Calculated properties

B3LYP-D4/C-PCM run on first transition state in the aqueous cleavage of the Si-N bond of Si(OSiH3)2(NH2)-NHSiH3 (a cluster model of silicon oxynitride) by HF with HCl, 3 further explicit waters, etchant at 1 mol/L, its parts already together, associative path; at this point: Si-F forms and H transfer finished: interatomic distance r(Si-N) for the bond to the departing group = 1.686 angstrom, imag. freq. (abs. value) = 123 1/cm, Si···F distance for the bond being formed = 2.404 angstrom, angle between the forming bond and the leaving-group bond = 79 °
HSE06 on r2SCAN geometries run on amorphous In-Ga-Zn oxide (In:Ga:Zn = 2:3:1), O atom (bonded to 2 In and 1 Ga at 1.86 to 2.16 Å), defect-free, quenched sample 6 (remark: such values missed their lab check; a learned potential made the glass) finished: ¹⁷O quadrupole coupling C_Q (eQV_zz/h) = 3.42 MHz
rev-vdW-DF2 run on Ir(C2H4)2Cp adsorbed on Ir(211) precovered with 7.7 CO per nm², 1.82 nm² cell finished: net atoms-in-molecules (AIM) charge of the adsorbate = 0.32 e, work function shift upon adsorption = -0.92 eV, largest harmonic frequency of the adsorbed species = 3189 1/cm
DFT-r2SCAN run on Ti (P63/mmc), dissolved Rh (remark: this method missed its lab check on differences between solutes; this route is in doubt) finished: activation energy for vacancy-mediated diffusion at equilibrium, referenced to the most stable site = 2.83 eV
DFT (LDA) run on tetragonal (P42/nmc) Hf0.75Zr0.25O2 with Mg on 6.25% of the cation sites and compensating vacancies on 3.12% of the O sites, stress-free, one quasi-random Hf23Zr7Mg2O62 cell (remark: the same calculation in r2SCAN+rVV10 missed its lab check; the tetragonal cell is distorted, and is tetragonal only on average) finished: energy difference from the polar Pca2_1 phase, E − E(Pca2_1) = -4.5 meV per formula unit
r2SCAN with a full core hole run on amorphous In-Ga oxide (In:Ga = 2:1), O atom (neighbours In at 2.05 Å (which has 5 O), In at 2.13 Å (6 O), In at 2.17 Å (6 O)), defect-free, quenched sample 6, 1 eV broadening, energy scale calibrated to ZnO's measured peak (remark: not checked against measurements; a learned potential made the glass) finished: O K-edge σ_abs at peak 1 of 2 = 1.03 Mb, σ_abs at O K-edge peak 2 of 2 = 0.87 Mb
r2SCAN on HSE06 geometries run on beta-Si3N4 (P63/m), Hg on Si's site, charge 0, spin 1, about Cs symmetry, nucleus: Si with 4 N at 1.71 to 1.74 Å, 4.19 Å from the atom with the most spin, mean of 2 alike (remark: the isotropic part lacks core polarization) finished: Fermi-contact hyperfine coupling a for silicon-29 = 10.9 MHz, anisotropic ²⁹Si hyperfine constant b (A∥ = a + 2b) = -0.23 MHz
DFT-r2SCAN run on interstitial H near the interface of amorphous ZrO2 on amorphous Al2O3, 0.3 Å into the amorphous Al2O3 from interface 2, bonded to 1 O at charge +1, bonded to 2 Zr at charge -1, Fermi level at the VBM of amorphous ZrO2, against H2 molecules (remark: one site in one model; the H stays a proton, with its electrons on the stack's own atoms; not checked against measurements) finished: defect formation energy in charge state 0 = 2.29 eV
r2SCAN+rVV10 run on bilayer of α-In2Se3-type In2Te3 (fourfold side down) in AbBcA CbBaC stacking, registry given bottom first, anions in caps (remark: not checked against measurements; rough, as the gap is nearly or fully closed; a layer's own planes slip at some shifts, so it may keep its form only by symmetry) finished: calculated band-gap energy = 0.10 eV
DFT-PBEsol run on antipolar orthorhombic Pbca ZrO2 with a gallium cation fraction of 6.25% and a compensating oxygen-vacancy concentration of 1.56% of O sites, epitaxial constraint: polar phase (001), biaxial strain 0%, orientation of lowest energy for this phase, 1 SQS, Zr30Ga2O63 (remark: not checked against measurements) finished: shortest lattice parameter of the pseudocubic cell = 5.016 angstrom, intermediate edge length of the pseudocubic cell = 5.041 angstrom, longest pseudocubic axis = 5.247 angstrom
DFT-r2SCAN run on Ni2 Si1 (Pnma, No. 62), freestanding 1.23 nm thick membrane with (100) surface orientation, made, [010] transport at 300 K, 30-atomic-layer slab with two Ni-terminated surfaces, each cleaved 0.63 Å above the underlying Ni layer, from projections onto atom-centered spheres finished: fraction of the ballistic conductance carried by layer 13 from the top (Ni) = 3.8 %, fraction of the ballistic conductance carried by layer 14 from the top (Ni) = 4.1 %, fraction of the ballistic conductance carried by layer 15 from the top (Si) = 0.5 %
DFT-r2SCAN run on Ga2 O3 (C2/m, No. 12), (111) cleavage, β-Ga2O3 type, a > c > b, monoclinic angle 104°, cut across a 1.16 Å interlayer spacing, O termination on both faces finished: unrelaxed separation energy at an opening displacement of 0.15 Å = 0.192 J/m², unrelaxed separation energy at an opening displacement of 0.3 Å = 0.614 J/m², unrelaxed separation energy at an opening displacement of 0.45 Å = 1.109 J/m², unrelaxed separation energy at an opening displacement of 0.6 Å = 1.599 J/m², unrelaxed separation energy at an opening displacement of 0.8 Å = 2.180 J/m², unrelaxed separation energy at an opening displacement of 1.05 Å = 2.756 J/m²
ωB97X-D3(BJ) run on gaseous Zr(SiH3)(NMe2)3⁺, doublet, cation of: tris(dimethylamido)(silyl)zirconium finished: zero point energy (ZPE) = 7.432 eV
DFT-r2SCAN run on Ga at the Cu(111)/TaN(0001) coincidence interface with N-terminated WC-type TaN, one impurity atom per 0.66 nm², near-coincidence match of 4:3 surface cells, in-plane rotation 30°, misfit accommodated by straining TaN -0.6% and -0.6% (remark: this method missed its lab check; an idealized interface, with no sites tried inside the TaN; the fracture surfaces are metastable) finished: Rice-Wang change in cleavage work per impurity atom (negative when embrittling), impurity left on the TaN side of the cleaved interface = -0.42 eV, ΔW_sep/A, solute on the TaN fracture surface = -0.10 J/m²
DFT-r2SCAN run on polar orthorhombic (Pca21) ZrO2 with Er on 6.25% of the cation sites and compensating vacancies on 1.56% of the O sites, (001)-oriented film at +2% biaxial strain, single Zr30Er2O63 special quasirandom structure, lowest unconstrained polarization-switching path found for 32 formula units (remark: not checked against measurements; the path passes a structure below both polar states; its saddle is one of uniform reversal) finished: polarisation switching barrier = 7.3 meV per formula unit
HSE06 ΔSCF on r2SCAN geometries run on monoclinic ZrO2 (P21/c, No. 14), native O interstitial adjacent to Zr-site Ti (O_{i}–Ti_{Zr}), charge +2, atom: Zr with 8 O at 2.08 to 2.69 Å, 2.7 Å from the defect (remark: such values missed their lab check, which had only other elements) finished: Zr 3d core-level shift relative to the perfect crystal = 0.36 eV